Relaxed structures from a DFT study of C on O's site next to C on O's site in Al2O3 (R-3c)

They can include metastable forms and reference structures, such as a clean host or a free molecule. Learned potentials proposed many of the starting structures, and made any amorphous part.

A periodic cell (Al76C2O112, charge +1, net moment 1 μB), relaxed in DD-r2SCAN (32.2% exact exchange):
190
Lattice="4.7188 10.8976 -4.2966 7.0782 -9.5354 -4.2966 -11.797 -1.3622 -4.2966" pbc="T T T"
O -0.724 -1.487 -11.784
O 1.629 0.111 -11.805
O -0.914 1.358 -11.804
Al -0.005 -0.002 -10.959
Al 0.003 -2.719 -10.482
Al -2.359 1.363 -10.494
Al 2.356 1.368 -10.508
O -1.623 -5.319 -9.666
O -3.798 -4.099 -9.68
O 0.91 -4.081 -9.653
O -1.635 -2.832 -9.661
O 3.074 -2.83 -9.656
O -3.985 -1.259 -9.665
O 5.433 -1.247 -9.67
O 3.266 0.007 -9.668
O -3.991 1.251 -9.657
O 0.727 1.262 -9.66
O 5.442 1.254 -9.69
O -1.634 2.837 -9.67
O 3.083 2.842 -9.683
O -3.803 4.077 -9.663
O 0.918 4.097 -9.688
O -1.64 5.341 -9.68
O 0.728 -1.237 -9.639
O -1.439 0.013 -9.648
Al 0.006 2.742 -8.863
Al 4.727 2.73 -8.861
Al -4.718 -5.459 -8.849
Al 0.007 -5.441 -8.82
Al -2.349 -1.357 -8.826
Al 2.367 -1.353 -8.829
Al 7.075 -1.357 -8.837
Al -4.716 2.722 -8.823
Al -2.359 6.806 -8.827
Al -2.358 -4.075 -8.355
Al -4.695 0.008 -8.352
Al 4.737 -0.007 -8.379
Al -2.372 4.093 -8.365
Al 2.375 4.116 -8.381
Al -4.723 -8.184 -8.337
Al 2.349 -4.072 -8.349
Al 0.005 0.025 -8.329
Al 9.44 -0.009 -8.337
Al -4.733 8.163 -8.319
O 4.047 1.47 -7.568
O -0.729 4.019 -7.556
O 4.022 3.992 -7.564
O 1.641 5.585 -7.551
O -0.925 -9.529 -7.535
O -3.085 -8.283 -7.53
O -5.436 -6.702 -7.532
O -0.73 -6.701 -7.539
O -3.273 -5.452 -7.545
O 1.439 -5.441 -7.518
O -5.439 -4.197 -7.531
O -0.723 -4.189 -7.515
O 3.981 -4.187 -7.515
O -3.076 -2.609 -7.519
O 1.627 -2.584 -7.507
O 6.356 -2.618 -7.526
O -5.614 -1.369 -7.525
O 8.525 -1.37 -7.515
O -0.909 -1.345 -7.506
O 3.797 -1.345 -7.515
O -3.072 -0.1 -7.509
O 6.363 -0.115 -7.523
O -5.446 1.468 -7.516
O -0.705 1.503 -7.489
O 8.719 1.467 -7.503
O -3.274 2.728 -7.514
O 6.188 2.722 -7.526
O 1.451 2.753 -7.537
O -5.459 3.965 -7.51
O 8.715 3.972 -7.513
O -7.806 5.535 -7.515
O -3.09 5.56 -7.517
O -5.638 6.799 -7.492
O -0.926 6.832 -7.531
O -3.093 8.062 -7.513
O 1.629 -0.039 -7.448
Al 2.462 1.447 -6.752
Al -7.073 -6.813 -6.688
Al -2.361 -6.806 -6.698
Al 2.348 -6.809 -6.682
Al -4.709 -2.732 -6.688
Al -0.013 -2.713 -6.673
Al 4.718 -2.719 -6.691
Al 9.436 -2.723 -6.693
Al -7.078 1.368 -6.679
Al -2.353 1.375 -6.666
Al 7.093 1.35 -6.682
Al -4.725 5.438 -6.674
Al 0.001 5.513 -6.71
Al 4.721 5.451 -6.696
Al -2.365 9.539 -6.694
Al -0.041 2.856 -6.283
Al 2.356 -9.536 -6.211
Al -4.721 -5.441 -6.221
Al 0.001 -5.437 -6.208
Al 4.694 -5.435 -6.207
Al -7.067 -1.381 -6.185
Al -2.365 -1.354 -6.204
Al 2.342 -1.36 -6.207
Al 7.094 -1.371 -6.219
Al -4.724 2.724 -6.203
Al 4.788 2.738 -6.243
Al -9.424 2.799 -6.183
Al -2.375 6.816 -6.203
Al 2.36 6.821 -6.217
Al 7.074 6.779 -6.2
O 3.172 2.628 -5.497
O 0.718 4.328 -5.474
O 3.081 -8.064 -5.371
O 0.917 -6.806 -5.386
O 3.074 -5.554 -5.368
O 7.804 -5.594 -5.421
O -1.637 -5.547 -5.391
O -8.716 -4.002 -5.357
O -3.996 -3.971 -5.385
O 0.725 -3.964 -5.369
O 5.439 -3.978 -5.376
O -6.166 -2.732 -5.376
O -1.445 -2.714 -5.37
O 3.271 -2.715 -5.367
O -8.713 -1.488 -5.36
O -4.005 -1.469 -5.377
O 5.456 -1.485 -5.382
O -6.371 0.115 -5.368
O 3.085 0.107 -5.365
O -8.582 1.351 -5.439
O -3.816 1.364 -5.363
O 5.654 1.353 -5.38
O -6.38 2.612 -5.381
O -1.648 2.633 -5.373
O -4.01 4.199 -5.368
O 5.453 4.199 -5.37
O -1.463 5.465 -5.373
O 3.282 5.451 -5.395
O 0.723 6.741 -5.382
O 5.441 6.688 -5.363
O 3.077 8.27 -5.353
O 0.904 9.538 -5.366
O 5.605 -6.804 -5.344
O 0.716 -1.443 -5.338
O -1.648 0.114 -5.349
C 0.824 1.769 -4.814
Al 2.38 4.059 -4.669
Al 4.703 -8.187 -4.516
Al -2.362 -4.075 -4.544
Al 2.361 -4.086 -4.529
Al -9.449 -0.01 -4.535
Al -4.733 -0.004 -4.533
Al 4.812 -0.028 -4.548
Al -2.372 4.099 -4.534
Al 4.709 8.142 -4.509
Al -0.088 -0.062 -4.419
Al 2.367 -6.809 -4.062
Al -4.72 -2.714 -4.068
Al 4.718 -2.738 -4.06
Al -7.078 1.363 -4.057
Al -0.001 5.448 -4.079
Al 4.708 5.429 -4.067
Al 0.005 -2.747 -4.047
Al -2.407 1.356 -4.039
Al 2.505 1.014 -3.946
C 1.222 2.552 -3.841
O 1.641 -5.348 -3.222
O -0.914 -4.09 -3.227
O 3.807 -4.093 -3.223
O 1.637 -2.865 -3.206
O -3.088 -2.828 -3.229
O -5.458 -1.253 -3.235
O -0.74 -1.305 -3.182
O 3.994 -1.251 -3.224
O -3.305 -0.017 -3.217
O 4.05 1.228 -3.204
O -5.449 1.258 -3.228
O -3.101 2.843 -3.219
O 3.739 4.03 -3.248
O -0.935 4.078 -3.227
O 1.633 5.293 -3.226
O 1.44 -0.127 -3.129
O -0.874 1.143 -3.089
Al -2.387 -1.371 -2.365
Al 2.372 -1.445 -2.322
Al -0.13 2.656 -2.337
Al -0.022 -0.057 -1.833
O 0.703 1.449 -1.066
O 0.91 -1.399 -1.02
O -1.652 -0.143 -1.021

A periodic cell (Al76C2O112, net moment 2 μB), relaxed in DD-r2SCAN (32.2% exact exchange):
190
Lattice="4.7188 10.8976 -4.2966 7.0782 -9.5354 -4.2966 -11.797 -1.3622 -4.2966" pbc="T T T"
O -0.724 -1.484 -11.787
O 1.629 0.11 -11.803
O -0.913 1.36 -11.809
Al -0.005 0.001 -10.959
Al 0.001 -2.716 -10.486
Al -2.353 1.366 -10.498
Al 2.352 1.369 -10.507
O -1.629 -5.33 -9.67
O -3.798 -4.098 -9.676
O 0.903 -4.081 -9.655
O -1.634 -2.834 -9.661
O 3.068 -2.826 -9.659
O -3.976 -1.261 -9.668
O 5.43 -1.243 -9.668
O -1.439 0.012 -9.652
O 3.264 0.008 -9.667
O -3.984 1.252 -9.661
O 0.725 1.262 -9.657
O 5.44 1.256 -9.684
O -1.63 2.839 -9.668
O 3.081 2.843 -9.689
O -3.8 4.079 -9.664
O 0.915 4.097 -9.685
O -1.637 5.341 -9.677
O 0.727 -1.237 -9.64
Al -4.716 -5.463 -8.85
Al 4.716 2.728 -8.854
Al -0.001 -5.447 -8.826
Al -2.345 -1.358 -8.825
Al 7.071 -1.355 -8.836
Al 2.363 -1.348 -8.819
Al -4.714 2.723 -8.826
Al 0.01 2.742 -8.833
Al -2.358 6.807 -8.827
Al -4.72 -8.186 -8.367
Al -2.357 -4.079 -8.358
Al -4.695 0.005 -8.355
Al 4.723 0.004 -8.364
Al -2.368 4.091 -8.361
Al 2.372 4.11 -8.373
Al 2.339 -4.068 -8.35
Al 0.01 0.029 -8.324
Al 9.442 -0.008 -8.344
Al -4.733 8.166 -8.326
O 4.023 1.475 -7.554
O 4.027 3.998 -7.572
O -0.925 -9.531 -7.533
O -3.086 -8.283 -7.533
O -5.435 -6.705 -7.536
O -0.732 -6.702 -7.538
O -3.271 -5.453 -7.541
O 1.434 -5.442 -7.519
O -5.434 -4.202 -7.527
O -0.724 -4.189 -7.516
O 3.964 -4.18 -7.513
O -3.072 -2.611 -7.518
O 1.627 -2.585 -7.508
O 6.356 -2.616 -7.525
O -5.601 -1.376 -7.525
O 3.8 -1.351 -7.518
O 8.527 -1.368 -7.515
O -0.909 -1.346 -7.508
O -3.073 -0.102 -7.512
O 6.362 -0.114 -7.522
O -5.446 1.467 -7.52
O -0.715 1.5 -7.494
O 8.722 1.468 -7.508
O -3.281 2.727 -7.518
O 6.191 2.718 -7.529
O 1.451 2.762 -7.538
O -5.459 3.968 -7.513
O -0.735 4.01 -7.539
O 8.717 3.973 -7.516
O -7.805 5.54 -7.518
O -3.091 5.56 -7.518
O 1.641 5.587 -7.548
O -5.639 6.801 -7.495
O -0.925 6.83 -7.53
O -3.093 8.062 -7.512
O 1.634 -0.049 -7.447
Al -7.068 -6.815 -6.687
Al -2.364 -6.81 -6.696
Al 2.343 -6.81 -6.683
Al -4.704 -2.734 -6.686
Al -0.008 -2.71 -6.671
Al 4.717 -2.721 -6.689
Al 9.437 -2.729 -6.693
Al 7.1 1.348 -6.682
Al -7.082 1.358 -6.688
Al -2.357 1.376 -6.666
Al 2.412 1.457 -6.665
Al -4.727 5.44 -6.675
Al -0.002 5.502 -6.704
Al 4.719 5.451 -6.695
Al -2.368 9.54 -6.688
Al 2.355 -9.536 -6.21
Al -4.719 -5.445 -6.22
Al -0.002 -5.438 -6.209
Al 4.694 -5.438 -6.21
Al -7.067 -1.383 -6.192
Al 7.095 -1.372 -6.218
Al -2.36 -1.35 -6.201
Al 2.353 -1.348 -6.197
Al -4.728 2.723 -6.206
Al 4.798 2.731 -6.25
Al -9.435 2.775 -6.21
Al -0.051 2.831 -6.218
Al -2.378 6.82 -6.201
Al 2.359 6.816 -6.211
Al 7.075 6.782 -6.202
O 3.218 2.646 -5.487
O 0.711 4.336 -5.458
O 3.081 -8.065 -5.371
O 0.915 -6.809 -5.386
O 5.61 -6.806 -5.36
O 3.072 -5.555 -5.367
O 7.803 -5.585 -5.419
O -1.638 -5.547 -5.39
O -8.716 -4.002 -5.357
O -3.993 -3.973 -5.383
O 0.724 -3.966 -5.37
O 5.437 -3.979 -5.373
O -6.161 -2.732 -5.371
O -1.444 -2.714 -5.371
O 3.273 -2.718 -5.364
O -8.709 -1.491 -5.355
O -4.001 -1.471 -5.374
O 5.465 -1.491 -5.378
O -6.368 0.11 -5.367
O -1.65 0.118 -5.356
O 3.143 0.08 -5.354
O -8.571 1.349 -5.432
O 5.672 1.35 -5.381
O -3.827 1.359 -5.367
O -6.377 2.61 -5.379
O -1.695 2.646 -5.374
O -4.022 4.205 -5.369
O 5.465 4.202 -5.379
O 3.279 5.444 -5.39
O -1.472 5.473 -5.373
O 0.72 6.747 -5.383
O 5.441 6.69 -5.365
O 3.078 8.272 -5.356
O 0.905 9.54 -5.367
O 0.72 -1.45 -5.343
C 0.901 1.737 -4.914
Al 2.378 4.024 -4.651
Al 4.712 -8.184 -4.527
Al -2.358 -4.076 -4.54
Al 2.359 -4.085 -4.529
Al -9.451 -0.01 -4.543
Al -4.733 -0.005 -4.532
Al -0.044 -0.009 -4.451
Al 4.81 -0.029 -4.543
Al -2.387 4.11 -4.531
Al 4.711 8.147 -4.514
Al 2.368 -6.81 -4.065
Al -4.719 -2.716 -4.065
Al 4.722 -2.74 -4.059
Al -7.084 1.361 -4.063
Al 0.001 5.443 -4.077
Al 4.705 5.427 -4.07
Al 0.006 -2.728 -4.048
Al 2.494 1.073 -3.98
Al -2.402 1.361 -4.047
C 1.264 2.541 -3.795
O 1.642 -5.348 -3.223
O -0.911 -4.084 -3.227
O 3.81 -4.097 -3.222
O 1.64 -2.866 -3.208
O -3.086 -2.825 -3.229
O -5.458 -1.254 -3.23
O -0.736 -1.29 -3.194
O 4.011 -1.269 -3.209
O -3.307 -0.013 -3.22
O 4.067 1.211 -3.208
O -5.455 1.255 -3.226
O -3.113 2.843 -3.219
O 3.761 4.045 -3.239
O -0.972 4.108 -3.226
O 1.633 5.304 -3.223
O 1.453 -0.126 -3.135
O -0.872 1.151 -3.106
Al -2.376 -1.364 -2.374
Al -0.112 2.678 -2.403
Al 2.376 -1.434 -2.333
Al -0.01 -0.044 -1.859
O 0.705 1.45 -1.066
O 0.91 -1.396 -1.024
O -1.647 -0.142 -1.03

A periodic cell (Al76C2O112, charge +1, net moment 1 μB), relaxed in r2SCAN:
190
Lattice="4.7594 10.9914 -4.332 7.1392 -9.6175 -4.332 -11.8986 -1.3739 -4.332" pbc="T T T"
O -0.73 -1.499 -11.881
O 1.643 0.112 -11.902
O -0.922 1.369 -11.902
Al -0.005 -0.002 -11.052
Al 0.003 -2.742 -10.566
Al -2.38 1.375 -10.578
Al 2.377 1.379 -10.592
O -3.831 -4.134 -9.759
O 5.489 1.264 -9.769
O -1.648 2.862 -9.75
O 3.11 2.866 -9.763
O 0.926 4.132 -9.768
O -1.654 5.387 -9.759
O -1.636 -5.364 -9.745
O 0.919 -4.117 -9.732
O -1.649 -2.856 -9.74
O 3.101 -2.855 -9.736
O -4.02 -1.269 -9.745
O 5.48 -1.258 -9.749
O 0.735 -1.247 -9.718
O -1.452 0.013 -9.728
O 3.294 0.007 -9.747
O -4.026 1.261 -9.736
O 0.733 1.272 -9.74
O -3.835 4.112 -9.742
Al -4.758 -5.506 -8.924
Al 0.007 -5.488 -8.894
Al -2.369 -1.369 -8.901
Al 2.388 -1.366 -8.904
Al 7.136 -1.368 -8.912
Al -4.757 2.745 -8.897
Al 0.006 2.765 -8.939
Al 4.768 2.754 -8.935
Al -2.379 6.865 -8.902
Al -4.763 -8.255 -8.405
Al -2.378 -4.11 -8.422
Al 2.37 -4.107 -8.416
Al -4.737 0.008 -8.418
Al 0.005 0.025 -8.396
Al 4.777 -0.007 -8.445
Al 9.522 -0.009 -8.404
Al -2.392 4.128 -8.431
Al 2.396 4.151 -8.448
Al -4.774 8.234 -8.386
O -0.932 -9.611 -7.597
O -3.111 -8.354 -7.592
O -5.482 -6.759 -7.595
O -0.736 -6.759 -7.601
O -3.301 -5.499 -7.607
O 1.452 -5.487 -7.58
O -5.486 -4.234 -7.593
O -0.729 -4.226 -7.576
O 4.017 -4.224 -7.576
O -3.103 -2.631 -7.581
O 1.642 -2.606 -7.569
O 6.41 -2.64 -7.588
O -5.664 -1.38 -7.586
O -0.918 -1.357 -7.568
O 3.829 -1.356 -7.577
O 8.598 -1.381 -7.577
O -3.099 -0.101 -7.571
O 6.417 -0.116 -7.585
O -5.494 1.48 -7.578
O -0.712 1.515 -7.552
O 4.08 1.483 -7.629
O 8.794 1.48 -7.565
O 6.24 2.746 -7.587
O -3.303 2.751 -7.575
O 1.464 2.776 -7.601
O -5.506 3.998 -7.572
O 4.056 4.026 -7.626
O 8.791 4.007 -7.575
O -0.735 4.051 -7.618
O -7.873 5.583 -7.578
O -3.116 5.607 -7.579
O 1.656 5.634 -7.614
O -5.687 6.857 -7.554
O -0.934 6.89 -7.593
O -3.12 8.131 -7.575
O 1.642 -0.039 -7.508
Al -2.381 -6.865 -6.755
Al 2.481 1.46 -6.808
Al 4.761 5.498 -6.753
Al 0.001 5.559 -6.768
Al -2.385 9.621 -6.751
Al -7.134 -6.872 -6.746
Al 2.369 -6.867 -6.738
Al -4.75 -2.755 -6.745
Al -0.013 -2.736 -6.73
Al 4.758 -2.742 -6.748
Al 9.518 -2.745 -6.75
Al -7.14 1.379 -6.735
Al -2.374 1.385 -6.723
Al 7.154 1.362 -6.739
Al -4.765 5.485 -6.731
Al 2.376 -9.618 -6.26
Al -4.762 -5.488 -6.27
Al 0.001 -5.484 -6.256
Al 4.735 -5.483 -6.256
Al -2.385 -1.366 -6.253
Al 2.362 -1.371 -6.255
Al 7.154 -1.382 -6.268
Al -4.765 2.747 -6.252
Al 4.828 2.761 -6.292
Al -0.04 2.876 -6.332
Al -2.396 6.874 -6.251
Al 2.38 6.879 -6.265
Al -7.128 -1.393 -6.234
Al -9.504 2.825 -6.23
Al 7.134 6.837 -6.249
O 7.873 -5.641 -5.466
O -8.655 1.363 -5.483
O 3.197 2.648 -5.539
O 0.722 4.365 -5.519
O 3.107 -8.133 -5.415
O 0.925 -6.865 -5.43
O 5.656 -6.863 -5.39
O -1.651 -5.595 -5.435
O 3.101 -5.602 -5.412
O -8.791 -4.036 -5.402
O -4.031 -4.005 -5.43
O 0.731 -3.998 -5.413
O 5.486 -4.012 -5.42
O -6.218 -2.756 -5.419
O -1.457 -2.738 -5.414
O 3.299 -2.738 -5.411
O -8.788 -1.501 -5.403
O -4.039 -1.482 -5.421
O 0.722 -1.457 -5.383
O 5.502 -1.497 -5.427
O -6.426 0.116 -5.412
O -1.663 0.115 -5.393
O 3.108 0.11 -5.407
O -3.848 1.375 -5.407
O 5.702 1.364 -5.424
O -6.434 2.634 -5.424
O -1.662 2.654 -5.417
O -4.044 4.235 -5.412
O 5.499 4.234 -5.413
O -1.476 5.512 -5.416
O 3.309 5.497 -5.438
O 5.487 6.745 -5.407
O 0.729 6.799 -5.426
O 3.104 8.342 -5.398
O 0.912 9.62 -5.411
C 0.825 1.783 -4.858
Al 2.397 4.093 -4.705
Al 4.745 -8.257 -4.556
Al -2.383 -4.11 -4.583
Al 2.381 -4.121 -4.568
Al -9.529 -0.009 -4.575
Al -4.773 -0.004 -4.572
Al 4.851 -0.028 -4.585
Al -2.392 4.134 -4.573
Al -0.085 -0.059 -4.461
Al 4.75 8.213 -4.548
Al 2.388 -6.868 -4.093
Al 0.005 -2.77 -4.078
Al 4.758 -2.761 -4.091
Al -4.761 -2.738 -4.099
Al -7.138 1.375 -4.087
Al -2.427 1.367 -4.069
Al 0 5.495 -4.111
Al 4.747 5.475 -4.099
Al 2.521 1.033 -3.978
C 1.237 2.574 -3.876
O -0.922 -4.124 -3.253
O -3.114 -2.852 -3.256
O -5.505 -1.264 -3.261
O -5.496 1.268 -3.254
O -0.941 4.113 -3.255
O 3.771 4.065 -3.273
O 1.647 5.339 -3.252
O 1.655 -5.394 -3.248
O 3.84 -4.129 -3.249
O 1.652 -2.89 -3.233
O -0.745 -1.313 -3.21
O 4.03 -1.263 -3.25
O 1.454 -0.126 -3.155
O -3.334 -0.017 -3.243
O 4.084 1.239 -3.23
O -3.127 2.868 -3.245
O -0.88 1.156 -3.115
Al -2.407 -1.383 -2.387
Al -0.124 2.681 -2.361
Al 2.393 -1.457 -2.344
Al -0.021 -0.057 -1.848
O 0.71 1.462 -1.076
O 0.918 -1.411 -1.029
O -1.666 -0.145 -1.03

A periodic cell (Al76C2O112, net moment 2 μB), relaxed in r2SCAN:
190
Lattice="4.7594 10.9914 -4.332 7.1392 -9.6175 -4.332 -11.8986 -1.3739 -4.332" pbc="T T T"
O -0.731 -1.496 -11.883
O 1.643 0.111 -11.9
O -0.921 1.372 -11.907
Al -0.005 0.002 -11.052
Al 0.002 -2.739 -10.57
Al -2.373 1.378 -10.582
Al 2.372 1.38 -10.591
O -3.83 -4.132 -9.756
O 5.486 1.267 -9.762
O 3.108 2.868 -9.769
O 0.923 4.133 -9.765
O -1.651 5.387 -9.757
O -1.642 -5.373 -9.748
O 0.912 -4.116 -9.734
O -1.648 -2.858 -9.74
O 3.094 -2.85 -9.739
O -4.011 -1.271 -9.748
O 5.476 -1.253 -9.747
O 0.733 -1.247 -9.719
O -1.451 0.012 -9.732
O 3.292 0.009 -9.747
O -4.018 1.263 -9.74
O 0.731 1.273 -9.737
O -1.644 2.864 -9.748
O -3.832 4.114 -9.743
Al -4.756 -5.509 -8.925
Al 0.001 -5.493 -8.899
Al -2.365 -1.369 -8.9
Al 2.384 -1.36 -8.894
Al 7.131 -1.366 -8.911
Al -4.755 2.746 -8.9
Al 0.01 2.766 -8.908
Al 4.755 2.752 -8.928
Al -2.379 6.865 -8.901
Al -4.76 -8.257 -8.435
Al -2.377 -4.113 -8.424
Al 2.36 -4.103 -8.416
Al -4.736 0.006 -8.421
Al 0.011 0.029 -8.39
Al 4.763 0.005 -8.429
Al 9.523 -0.008 -8.411
Al -2.389 4.126 -8.427
Al 2.392 4.146 -8.44
Al -4.774 8.236 -8.393
O -0.933 -9.613 -7.594
O -3.113 -8.354 -7.595
O -5.481 -6.763 -7.599
O -0.738 -6.759 -7.6
O -3.299 -5.5 -7.604
O 1.446 -5.488 -7.581
O -5.481 -4.239 -7.589
O -0.73 -4.225 -7.577
O 3.999 -4.217 -7.575
O -3.099 -2.633 -7.58
O 1.641 -2.608 -7.569
O 6.411 -2.639 -7.587
O -5.65 -1.387 -7.587
O -0.917 -1.357 -7.57
O 3.833 -1.362 -7.58
O 8.6 -1.38 -7.577
O -3.1 -0.103 -7.574
O 6.416 -0.114 -7.584
O -5.493 1.48 -7.582
O -0.722 1.512 -7.556
O 4.056 1.488 -7.614
O 8.797 1.481 -7.57
O 6.244 2.742 -7.59
O -3.31 2.751 -7.58
O 1.463 2.787 -7.602
O -5.506 4.002 -7.575
O -0.742 4.044 -7.601
O 4.061 4.034 -7.635
O 8.793 4.008 -7.579
O -7.872 5.588 -7.58
O -3.118 5.608 -7.58
O 1.655 5.635 -7.61
O -5.687 6.859 -7.556
O -0.933 6.888 -7.592
O -3.12 8.131 -7.574
O 1.648 -0.049 -7.507
Al -2.384 -6.868 -6.753
Al 9.519 -2.751 -6.75
Al -0.002 5.547 -6.762
Al 4.759 5.497 -6.752
Al -7.129 -6.874 -6.745
Al 2.364 -6.868 -6.74
Al -4.745 -2.758 -6.743
Al -0.007 -2.733 -6.727
Al 4.758 -2.744 -6.746
Al -7.144 1.368 -6.744
Al -2.378 1.387 -6.723
Al 7.161 1.36 -6.739
Al 2.428 1.472 -6.715
Al -4.768 5.487 -6.732
Al -2.388 9.622 -6.744
Al 2.375 -9.618 -6.259
Al -4.759 -5.492 -6.27
Al -0.002 -5.485 -6.257
Al 4.736 -5.486 -6.259
Al -2.381 -1.362 -6.25
Al 7.156 -1.384 -6.267
Al -4.77 2.746 -6.255
Al -9.512 2.804 -6.254
Al 4.839 2.755 -6.299
Al -0.05 2.852 -6.268
Al 7.136 6.84 -6.251
Al 2.379 6.874 -6.26
Al -7.129 -1.395 -6.241
Al 2.374 -1.359 -6.246
Al -2.398 6.878 -6.25
O 7.872 -5.633 -5.465
O -8.645 1.361 -5.476
O 3.247 2.672 -5.53
O 0.715 4.371 -5.504
O 3.108 -8.134 -5.415
O 0.924 -6.867 -5.43
O 5.661 -6.865 -5.406
O -1.653 -5.594 -5.434
O 3.1 -5.603 -5.411
O -8.791 -4.036 -5.401
O -4.028 -4.007 -5.427
O 0.73 -4 -5.413
O 5.485 -4.013 -5.417
O -6.214 -2.756 -5.415
O -1.457 -2.738 -5.415
O 3.302 -2.742 -5.409
O -8.784 -1.504 -5.398
O -4.036 -1.483 -5.418
O 0.726 -1.463 -5.388
O 5.512 -1.504 -5.422
O -6.424 0.111 -5.411
O -1.666 0.119 -5.4
O 3.17 0.08 -5.396
O -3.86 1.371 -5.411
O 5.721 1.362 -5.424
O -6.432 2.632 -5.422
O -1.708 2.667 -5.418
O -4.056 4.241 -5.413
O 5.511 4.239 -5.422
O -1.485 5.52 -5.417
O 3.307 5.49 -5.434
O 5.488 6.747 -5.409
O 0.726 6.805 -5.426
O 3.105 8.343 -5.4
O 0.913 9.622 -5.411
C 0.911 1.742 -4.966
Al 2.396 4.057 -4.687
Al 4.753 -8.254 -4.567
Al -2.379 -4.11 -4.579
Al 2.38 -4.12 -4.569
Al -9.532 -0.01 -4.582
Al -4.774 -0.005 -4.571
Al 4.851 -0.03 -4.582
Al -2.407 4.145 -4.571
Al 4.752 8.217 -4.553
Al -0.045 -0.005 -4.494
Al 2.388 -6.869 -4.096
Al 0.006 -2.751 -4.079
Al 4.763 -2.764 -4.09
Al -4.76 -2.739 -4.096
Al -7.144 1.373 -4.093
Al -2.423 1.372 -4.078
Al 0.001 5.49 -4.11
Al 4.744 5.474 -4.102
Al 2.513 1.083 -4.011
C 1.273 2.557 -3.838
O -0.92 -4.119 -3.253
O -3.113 -2.85 -3.255
O -5.506 -1.265 -3.256
O -5.502 1.266 -3.252
O -0.979 4.142 -3.254
O 3.792 4.079 -3.264
O 1.656 -5.394 -3.25
O 3.842 -4.132 -3.248
O 1.655 -2.891 -3.234
O -0.742 -1.299 -3.222
O 4.046 -1.281 -3.234
O 1.466 -0.127 -3.161
O -3.336 -0.013 -3.246
O 4.1 1.221 -3.233
O -3.139 2.867 -3.245
O 1.647 5.348 -3.249
O -0.878 1.162 -3.133
Al -2.396 -1.375 -2.396
Al 2.397 -1.447 -2.354
Al -0.106 2.701 -2.429
Al -0.01 -0.044 -1.875
O 0.713 1.463 -1.077
O 0.918 -1.408 -1.032
O -1.661 -0.143 -1.039
